At the r2SCAN+rVV10 level, an N atom (bonded to 2 C and Hf, and to Hf of the surface; one of 2 alike) of intact adsorbed HfCp(NMe2)3 on F-terminated amorphous HfO₂ (6.7 F nm⁻²) (θ = 0.84 nm⁻²) (remark: one small patch, and a learned potential made the glass; the surface is metastable, as it has a lower form) shows a N-C bond distance of 1.47 Å, a N-Hf bond distance of 2.14 Å, a d(N–Hf_surf) of 2.51 Å and a height relative to the topmost heavy atom of the surface before adsorption of -1.2 Å. At the HSE06 on r2SCAN geometries level, an In atom (bonded to 6 O; 3.17 Å from the defect) at interstitial H (charge +1; as a hydroxyl; nearest metals In at 2.7 Å, In at 2.7 Å, In at 2.7 Å, In at 3.2 Å and In at 3.2 Å) in In-Ga-Zn oxide (amorphous, 10:1:1 metal atomic ratio) (remark: such values missed their lab check, which had only other elements; a learned potential made the glass; the structure isn't a minimum in HSE06; the sign means little, as η is near 1) shows a ¹¹⁵In nuclear quadrupole coupling constant (C_Q) of 326 MHz. According to ωB97X-D3(BJ), the gas-phase ligand exchange Hf(CH3O)2(CH3)2 + Al(CH3)3 → Hf(CH3O)(CH3)3 + Al(CH3O)(CH3)2 has an entropy change of the reaction at 298 K and 1 bar of 6.6 J/(mol K) and a zero-point energy correction to the reaction enthalpy of -2.2 kJ/mol. At the HSE06 hybrid DFT level, the Bi–vacancy pair (E center) (VGe–BiGe) in diamond-cubic germanium (at the measured lattice, charge -2, spin 1/2, about Cs symmetry, nucleus: Bi with 4 Ge at 2.73 to 3.20 Å, part of the defect, 3.29 Å from the atom with the most spin) (remark: probably depends on the cell's size; sensitive to the k-mesh; the isotropic part lacks core polarization) shows a ²⁰⁹Bi hyperfine tensor eigenvalue smallest in magnitude of -25.2 MHz, a ²⁰⁹Bi Ayy (principal hyperfine value intermediate in magnitude) of -35.7 MHz and a largest-magnitude principal value of the ²⁰⁹Bi hyperfine tensor of -40.4 MHz. At the HSE06 hybrid DFT level, a pair made of vanadium on the Si site and P on the C site in 4H-silicon carbide (4H polytype, charge 0, spin 1, on the quasi-cubic site of C and the quasi-cubic site of Si, about C3v symmetry, nucleus: P with 3 Si at 2.15 to 2.16 Å and 1 V at 2.28 Å, part of the defect, 2.28 Å from the atom with the most spin) (remark: the isotropic part lacks core polarization) shows a ³¹P A-tensor principal component of least magnitude of -73.1 MHz, a ³¹P hyperfine parameter Ayy (principal value of intermediate magnitude) of -73.1 MHz and a largest-magnitude eigenvalue of A(³¹P) of -74.7 MHz. According to harmonic transition-state theory on r2SCAN+rVV10//rev-vdW-DF2, the reaction Al(CH3)2Cl2* → Al(CH3)Cl2* + CH3* on Al-terminated D023-ZrAl3(110) (remark: the same calculation in rev-vdW-DF2 missed its lab check on barriers; the saddle is mainly another motion than the bond's breaking; further bonds break past the saddle) has a log₁₀ of the forward rate constant kf (s⁻¹) at 200 °C of 6.8, a log₁₀ of the forward rate constant kf (s⁻¹) at 300 °C of 7.8, a log₁₀ of the forward rate constant kf (s⁻¹) at 400 °C of 8.5 and a log₁₀(k_−1/s⁻¹), reverse step, per site with θ = 1 for each reacting adsorbate, T = 300 °C of 3.7. According to RPBE on rescaled r2SCAN geometries, interstitial F (Fᵢ) in Ta₅N₆ in P6₃/mcm (in equilibrium with HF and H₂ at 1 bar each, compound phases excluded) (remark: not checked against measurements; the real crystal is probably full of vacancies, unlike this ideal one) has a log10 of the equilibrium concentration of dissolved F in atoms per host atom at 100 °C of -46.3, a log10 of the equilibrium concentration of dissolved F in atoms per host atom at 400 °C of -27.9 and a log10 of the equilibrium concentration of dissolved F in atoms per host atom at 800 °C of -19.3. At the ωB97X-D3(BJ) level, gaseous NbPhCl4⁻ (doublet, anion of: tetrachloro(phenyl)niobium) shows a lowest Hirshfeld spin population among the chlorine atoms of 0.01 and a highest chlorine atomic spin population (Hirshfeld) of 0.06. According to HSE06 + one-dimensional multiphonon theory, Ni on the Ge site (NiGe) in rutile germanium dioxide in P4₂/mnm (spin-polarized, total moment 0 μB at charge state 0 and 1 μB at charge state -1) (remark: from an extrapolated curve; such values missed their lab check badly, and real capture can be far faster) has a σn (direct multiphonon, 300 K, q = 0) of 7.3e-21 cm², a σn (direct multiphonon, 150 K, q = 0) of 4.4e-21 cm², a σn (direct multiphonon, 450 K, q = 0) of 2.2e-20 cm², a direct multiphonon electron capture coefficient at 300 K for the defect in charge state 0 of 1.6e-13 cm³/s and a local Arrhenius activation energy of the electron-capture cross-section σn at about 300 K, trap charge 0 before capture of 0.05 eV. At the r2SCAN meta-GGA level, an ordered alloy with phosphorus at a site fraction x = 1/8 on the nitrogen sublattice of titanium nitride (TiN) in Fm3̄m (neutral Ti8N7P cell of symmetry Fm-3m, in tension along [100], other stresses relaxed) shows a true stress σ at a tensile strain of 15% of 30.2 GPa, a true stress σ at a tensile strain of 17.5% of 29.9 GPa and a true stress σ at a tensile strain of 20% of 29.4 GPa. At the transition-state theory on rev-vdW-DF2//r2SCAN+rVV10 level, the reaction Ge-O-H* + Ti(OMe)4 → Ge-O-Ti(OMe)3* + MeOH (next cycle's ligand exchange; following O-H* + GeCl4 → O-GeCl3* + HCl and then O-GeCl3* + H2O → O-GeCl2(OH)* + HCl and then O-GeCl2(OH)* + H2O → O-GeCl(OH)2* + HCl and then O-GeCl(OH)2* + H2O → O-Ge(OH)3* + HCl; the grafted Ge is bonded to one O of the surface) on low-cristobalite SiO₂(101) carrying 4.9 single (Q³) SiOH groups per 100 Å² (cell area 1.63 nm²) (remark: r2SCAN+rVV10 missed its lab check on barriers; the products lie above the transition state) shows a log10 of the rate constant (s⁻¹) for reaction from the adsorbed state at 100 °C of 6.4, a log10 of the rate constant (s⁻¹) for reaction from the adsorbed state at 200 °C of 7.6, a log10 of the rate constant (s⁻¹) for reaction from the adsorbed state at 300 °C of 8.4 and a log10 of the rate constant (s⁻¹) for reaction from the adsorbed state at 400 °C of 8.9. According to RPBE//rev-vdW-DF2, an adlayer of CN on Al/Cu-terminated θ-CuAl2(101) (1.41 nm² cell) (remark: not checked against measurements; the surface itself rearranges) has a coverage-dependent average formation energy per adsorbate, θ = 4.3 nm⁻², relative to CH₄, NH₃ and H₂ in the gas phase of 2.77 eV. At the HSE06 hybrid DFT level, a single layer of 2H-MoSe₂ in vacuum with two adjacent selenium atoms missing from the same plane (remark: such values missed their lab check) shows a charge-state transition level (+1/0) referenced to the VBM of -0.23 eV. At the r2SCAN ΔSCF on HSE06 geometries level, an Al atom (bonded to 3 O at 1.74 to 1.81 Å and 1 Al at 2.69 Å; 1.5 Å from the defect's centre; 0.9 Å into the amorphous Al2O3 from the interface) at an O vacancy (charge 0; 1.9 Å into the amorphous Al2O3 from the interface) in a stack of amorphous Al2O3 on bixbyite In2O3(001) (remark: atoms' shifts narrowly missed their lab check; one small model of the interface; the frozen core made Al's shifts 12% off in test molecules) shows a core-level shift (CLS) of Al 2p from its mean binding energy inside the pristine (defect-free) amorphous Al₂O₃ of -1.97 eV. At the r2SCAN+rVV10 level, the reaction Al-N + H2 → Al-H + H-N of one molecule with one Al-N bond in amorphous Al3O3N (at one 2.04 Å bond picked for a low transition state, with the attacked Al bonded to 1 O and 3 N, and the leaving N to 4 Al at angles of 107°, 110° and 112° to the bond, with the molecule beside it, before it reacts) (remark: a learned potential made the glass) shows an interatomic distance from the attacked Al center to the leaving-group N of 2.07 Å, a distance from the molecule-derived attacking H to the attacked Al site of 2.54 Å, a d(H_attacking–H_transferred) of 0.74 Å and a r(leaving N···transferred H) of 2.75 Å. According to ωB97M-V//ωB97X-D3(BJ), gaseous SbCl2(NMe3) (name: dichloro(trimethylamine)antimony) (remark: not checked against measurements) has an adiabatic ionization potential of 6.01 eV. According to r2SCAN+rVV10, the reaction Si-H* + SiH2(NMe2)2 → Si-SiH2(NMe2)* + HNMe2 (ligand exchange on a hydrogen-ended surface) on 2×1-reconstructed Si(100) surface with each dimer atom capped by a single hydrogen atom (cell area 1.18 nm²) (remark: not checked against measurements; includes a rearrangement after desorption; the by-product is still bonded) has a desorption energy of the gas-phase product of -0.15 eV. At the LAK with a full core hole on r2SCAN geometries level, an O atom (neighbours Ga at 1.80 Å (which has 4 O), Zn at 1.88 Å (4 O), Ga at 2.02 Å (5 O)) in amorphous Ga-Zn oxide (Ga:Zn = 2:1) (defect-free, quenched sample 1, 1 eV broadening, energy scale calibrated to ZnO's measured peak) (remark: not checked against measurements; a learned potential made the glass) shows an oxygen K-edge photoabsorption cross section at peak 1 of 3 of 1.17 Mb, an O K-edge absorption cross section at the 2nd of 3 peaks of 0.65 Mb and an O K-edge absorption cross section at the 3rd of 3 peaks of 0.51 Mb. At the PBEsol ΔSCF on r2SCAN+rVV10 geometries level, a surface Al atom (bonded to 3 N; 2.0 Å below the adsorbate-free surface's top heavy atom) beside intact adsorbed SiH2Cl2 on AlN(0001) surface with three F atoms per four surface Al atoms (θ = 1.00 nm⁻²) (remark: its lab check passed, but had no case like this; the slab has an unscreened polarization field; the slab's own field lowers the top's lines by roughly 0.55 eV against the substrate's; at best metastable, as a reacted form is lower; a bond of the surface opens) shows an Al 2p3/2 relative binding energy (substrate line set to zero) of 0.68 eV. At the r2SCAN-D4//ωB97X-D3(BJ) level, the product adduct in the gas-phase ligand-exchange reaction of InF₃ with TiCl₄ to give InClF₂ and TiCl₃F (S = 0) (remark: not checked against measurements) shows a H − H(separated reactants) at 298 K of -211.5 kJ/mol. At the r2SCAN+rVV10 level, wurtzite AlN:O with 6.25% anion-site substitution and 2.08% of cation sites vacant for charge compensation ((0001) film at +2% biaxial strain, Al47N45O3 cell, lowest unconstrained path found for polarization reversal in 48 formula units) shows a volume per cation at the transition state of 21.49 Å3, a c/a ratio at the transition state of 1.564 and a computed Eg (at the transition state) of 3.90 eV. According to r2SCAN+rVV10, tetragonal ZrO₂:La,W (P42/nmc, 12.5% La and 6.25% W relative to all cations) (fully relaxed, single Zr₂₆La₄W₂O₆₄ SQS) (remark: the tetragonal cell is distorted, and is tetragonal only on average) has a volume per cation of 35.28 Å3. According to LAK ΔSCF on r2SCAN geometries, a Zn atom (neighbours O at 1.92, 1.92 and 1.96 Å; H at 1.62 Å; nearest metal Ga at 2.85 Å; 1.62 Å from the defect) at interstitial H (charge -1; as H on metal; nearest metals Zn at 1.6 Å, Ga at 1.8 Å, Ga at 2.7 Å, Ga at 2.8 Å and Ga at 2.8 Å) in amorphous Ga-Zn oxide (Ga:Zn = 5:1) (remark: not checked against measurements; a learned potential made the glass; usually not the lowest form at this charge; without the cell's charged background, about 0.2 eV higher per unit of positive charge) has a Zn 2p chemical shift in binding energy, referenced to the average of all Zn sites in the defect-free film of 0.06 eV. At the LAK on r2SCAN geometries level, a Ga atom (bonded to 4 O; 3.70 Å from the defect) at an O vacancy (charge +2; the missing O was bonded to 2 Ga and 1 Zn; nearest metals Zn at 2.6 Å, Ga at 2.9 Å, Ga at 3.0 Å, Zn at 3.1 Å and Zn at 3.2 Å) in amorphous In-Ga-Zn oxide (In:Ga:Zn = 1:1:2) (remark: such values missed their lab check; a learned potential made the glass; includes a lasting rearrangement of the glass; the sign means little, as η is near 1) shows a ⁷¹Ga NMR quadrupolar coupling parameter C_Q of -21.5 MHz.